Simulation summary

KBaPt3Sb3 (P-6) by r²SCAN+rVV10 → calculated band-gap energy 0.0 eV